Computed values

IrV3O9 in C2/c was studied in r2SCAN+U, where its largest phonon frequency in the Brillouin zone equals 981 cm⁻¹ and its frequency of the highest longitudinal optical (LO) mode at the Γ point equals 976 cm⁻¹.

MnTa2S6 in C2/m, No. 12 was studied in r2SCAN+rVV10 (remark: may be too low, without LO-TO splitting), where its largest phonon frequency in the Brillouin zone equals 410 cm⁻¹.

Within r2SCAN, MgGeP2 (magnesium germanium phosphide) in I-42d, No. 122 is found to have a largest phonon frequency in the Brillouin zone of 419 cm⁻¹, a frequency of the highest longitudinal optical (LO) mode at the Γ point of 419 cm⁻¹, a ⟨ω_ph⟩ of 254 cm⁻¹, a Debye temperature from the mean lattice vibrational frequency of 487 K, a width of the widest forbidden frequency range between phonon bands of 0 cm⁻¹ and a zero-point vibrational energy of 47.3 meV/atom.

Within r2SCAN+U, LiMnVF6 in P321 is found to have a largest phonon frequency in the Brillouin zone of 619 cm⁻¹, a frequency of the highest longitudinal optical (LO) mode at the Γ point of 619 cm⁻¹, a ⟨ω_ph⟩ of 289 cm⁻¹, a Debye temperature from the mean lattice vibrational frequency of 554 K, a width of the widest forbidden frequency range between phonon bands of 0 cm⁻¹ and a zero-point vibrational energy of 53.7 meV/atom.

Within r2SCAN, ErFe2B2 in I4/mmm, No. 139 is found to have a largest phonon frequency in the Brillouin zone of 566 cm⁻¹, a ⟨ω_ph⟩ of 311 cm⁻¹, a Debye temperature from the mean lattice vibrational frequency of 596 K, a width of the widest forbidden frequency range between phonon bands of 0 cm⁻¹, a zero-point vibrational energy of 57.8 meV/atom and a specific heat at constant volume at 298 K of 0.337 kJ/(kg K).

Al2CTe in I-42d, No. 122 was studied in r2SCAN, where its largest phonon frequency in the Brillouin zone equals 775 cm⁻¹, its frequency of the highest longitudinal optical (LO) mode at the Γ point equals 775 cm⁻¹, its ⟨ω_ph⟩ equals 331 cm⁻¹, its Debye temperature from the mean lattice vibrational frequency equals 635 K, its width of the widest forbidden frequency range between phonon bands equals 113 cm⁻¹ and its zero-point vibrational energy equals 61.5 meV/atom.

Within r2SCAN+rVV10, Mg2ZnBi2 in P3m1 (remark: has imaginary modes; may be too low, without LO-TO splitting) is found to have a largest phonon frequency in the Brillouin zone of 257 cm⁻¹.

Ca4Bi6O13 in Amm2, No. 38 was studied in r2SCAN, where its largest phonon frequency in the Brillouin zone equals 732 cm⁻¹, its frequency of the highest longitudinal optical (LO) mode at the Γ point equals 714 cm⁻¹, its ⟨ω_ph⟩ equals 266 cm⁻¹, its Debye temperature from the mean lattice vibrational frequency equals 511 K, its width of the widest forbidden frequency range between phonon bands equals 35 cm⁻¹ and its zero-point vibrational energy equals 49.5 meV/atom.

Within r2SCAN+U, Ca2NiTiO6 in R-3, No. 148 is found to have a largest phonon frequency in the Brillouin zone of 799 cm⁻¹, a ⟨ω_ph⟩ of 357 cm⁻¹, a Debye temperature from the mean lattice vibrational frequency of 685 K, a width of the widest forbidden frequency range between phonon bands of 77 cm⁻¹, a zero-point vibrational energy of 66.4 meV/atom and a specific heat at constant volume at 298 K of 0.678 kJ/(kg K).

Ba4AgSb3O12 in Im-3m, No. 229 was studied in r2SCAN, where its largest phonon frequency in the Brillouin zone equals 763 cm⁻¹, its frequency of the highest longitudinal optical (LO) mode at the Γ point equals 750 cm⁻¹, its ⟨ω_ph⟩ equals 276 cm⁻¹, its Debye temperature from the mean lattice vibrational frequency equals 529 K, its width of the widest forbidden frequency range between phonon bands equals 39 cm⁻¹ and its zero-point vibrational energy equals 51.2 meV/atom.

Within r2SCAN, Ba7Pt(BO3)6 in R-3, No. 148 is found to have a largest phonon frequency in the Brillouin zone of 1345 cm⁻¹, a frequency of the highest longitudinal optical (LO) mode at the Γ point of 1342 cm⁻¹, a ⟨ω_ph⟩ of 450 cm⁻¹, a Debye temperature from the mean lattice vibrational frequency of 863 K, a width of the widest forbidden frequency range between phonon bands of 205 cm⁻¹ and a zero-point vibrational energy of 83.7 meV/atom.

CaMn(BO3)2 in R-3, No. 148 was studied in r2SCAN+U, where its largest phonon frequency in the Brillouin zone equals 1355 cm⁻¹, its frequency of the highest longitudinal optical (LO) mode at the Γ point equals 1340 cm⁻¹, its ⟨ω_ph⟩ equals 545 cm⁻¹, its Debye temperature from the mean lattice vibrational frequency equals 1045 K, its width of the widest forbidden frequency range between phonon bands equals 237 cm⁻¹ and its zero-point vibrational energy equals 101.3 meV/atom.

When ZnSe (F-43m) is measured, the zone-centre LO phonon is 252.5 cm⁻¹ (bulk, unstrained). When ZnSe (cubic, F-43m) is measured, the Debye temperature is 270 K (single crystal). 4H-zinc selenide was studied in r2SCAN, where its largest phonon frequency in the Brillouin zone equals 249 cm⁻¹, its frequency of the highest longitudinal optical (LO) mode at the Γ point equals 249 cm⁻¹, its ⟨ω_ph⟩ equals 154 cm⁻¹, its Debye temperature from the mean lattice vibrational frequency equals 294 K, its width of the widest forbidden frequency range between phonon bands equals 0 cm⁻¹ and its zero-point vibrational energy equals 28.5 meV/atom.

LiBa2ReN4 in P21/m, No. 11 was studied in r2SCAN, where its largest phonon frequency in the Brillouin zone equals 980 cm⁻¹, its frequency of the highest longitudinal optical (LO) mode at the Γ point equals 979 cm⁻¹, its ⟨ω_ph⟩ equals 341 cm⁻¹, its Debye temperature from the mean lattice vibrational frequency equals 655 K, its width of the widest forbidden frequency range between phonon bands equals 207 cm⁻¹ and its zero-point vibrational energy equals 63.5 meV/atom.

Tb2Ni2Al in Immm, No. 71 was studied in r2SCAN, where its largest phonon frequency in the Brillouin zone equals 300 cm⁻¹, its ⟨ω_ph⟩ equals 143 cm⁻¹, its Debye temperature from the mean lattice vibrational frequency equals 275 K, its width of the widest forbidden frequency range between phonon bands equals 46 cm⁻¹, its zero-point vibrational energy equals 26.7 meV/atom and its specific heat at constant volume at 298 K equals 0.257 kJ/(kg K).

In2HfO5 in Pnma was studied in r2SCAN, where its largest phonon frequency in the Brillouin zone equals 921 cm⁻¹, its ⟨ω_ph⟩ equals 323 cm⁻¹, its Debye temperature from the mean lattice vibrational frequency equals 620 K, its width of the widest forbidden frequency range between phonon bands equals 36 cm⁻¹, its zero-point vibrational energy equals 60.1 meV/atom and its specific heat at constant volume at 298 K equals 0.325 kJ/(kg K).

Ag2CuInS4 in I-4 was studied in r2SCAN, where its largest phonon frequency in the Brillouin zone equals 312 cm⁻¹, its ⟨ω_ph⟩ equals 174 cm⁻¹, its Debye temperature from the mean lattice vibrational frequency equals 334 K, its width of the widest forbidden frequency range between phonon bands equals 66 cm⁻¹, its zero-point vibrational energy equals 32.3 meV/atom and its specific heat at constant volume at 298 K equals 0.354 kJ/(kg K).

BaCa2As2 in P-3m1 was studied in r2SCAN+rVV10, where its largest phonon frequency in the Brillouin zone equals 242 cm⁻¹, its frequency of the highest longitudinal optical (LO) mode at the Γ point equals 242 cm⁻¹, its ⟨ω_ph⟩ equals 136 cm⁻¹, its Debye temperature from the mean lattice vibrational frequency equals 262 K, its width of the widest forbidden frequency range between phonon bands equals 0 cm⁻¹ and its zero-point vibrational energy equals 25.4 meV/atom.

BaAsF in Cmcm, No. 63 was studied in r2SCAN+rVV10, where its largest phonon frequency in the Brillouin zone equals 278 cm⁻¹, its ⟨ω_ph⟩ equals 148 cm⁻¹, its Debye temperature from the mean lattice vibrational frequency equals 284 K, its width of the widest forbidden frequency range between phonon bands equals 0 cm⁻¹, its zero-point vibrational energy equals 27.5 meV/atom and its specific heat at constant volume at 298 K equals 0.307 kJ/(kg K).

Within r2SCAN+rVV10, BaSn2S5 in Pccn, No. 56 is found to have a largest phonon frequency in the Brillouin zone of 358 cm⁻¹, a frequency of the highest longitudinal optical (LO) mode at the Γ point of 358 cm⁻¹, a ⟨ω_ph⟩ of 189 cm⁻¹, a Debye temperature from the mean lattice vibrational frequency of 363 K, a width of the widest forbidden frequency range between phonon bands of 0 cm⁻¹ and a zero-point vibrational energy of 35.2 meV/atom.

CsZr2(PO4)3 in R-3c was studied in r2SCAN, where its largest phonon frequency in the Brillouin zone equals 1217 cm⁻¹, its ⟨ω_ph⟩ equals 470 cm⁻¹, its Debye temperature from the mean lattice vibrational frequency equals 901 K, its width of the widest forbidden frequency range between phonon bands equals 350 cm⁻¹, its zero-point vibrational energy equals 87.3 meV/atom and its specific heat at constant volume at 298 K equals 0.500 kJ/(kg K).

Within r2SCAN, BaPt4As6 in C2/c, No. 15 is found to have a largest phonon frequency in the Brillouin zone of 284 cm⁻¹, a ⟨ω_ph⟩ of 167 cm⁻¹, a Debye temperature from the mean lattice vibrational frequency of 321 K, a width of the widest forbidden frequency range between phonon bands of 9 cm⁻¹, a zero-point vibrational energy of 31.1 meV/atom and a specific heat at constant volume at 298 K of 0.189 kJ/(kg K).

CuSCN in P63mc was studied in r2SCAN, where its largest phonon frequency in the Brillouin zone equals 2207 cm⁻¹, its frequency of the highest longitudinal optical (LO) mode at the Γ point equals 2207 cm⁻¹, its ⟨ω_ph⟩ equals 425 cm⁻¹, its Debye temperature from the mean lattice vibrational frequency equals 815 K, its width of the widest forbidden frequency range between phonon bands equals 1387 cm⁻¹ and its zero-point vibrational energy equals 79.0 meV/atom.

Li3GaN2 in Ia-3 was studied in r2SCAN, where its largest phonon frequency in the Brillouin zone equals 765 cm⁻¹, its frequency of the highest longitudinal optical (LO) mode at the Γ point equals 765 cm⁻¹, its ⟨ω_ph⟩ equals 424 cm⁻¹, its Debye temperature from the mean lattice vibrational frequency equals 813 K, its width of the widest forbidden frequency range between phonon bands equals 47 cm⁻¹ and its zero-point vibrational energy equals 78.8 meV/atom.